First-principles data

Within DFT-r2SCAN, Fe4Co4Si3 (I-4m2) is found to have a V/N of 11.4 Å3/atom.